DFT results

LiNpO2(PO4) (P-1, No. 2) was studied in r2SCAN+U, where its average Bader charge of Li equals 0.92 e, its average Bader charge of Np equals 2.97 e, its average Bader charge of P equals 3.88 e and its average Bader charge of O equals -1.29 e.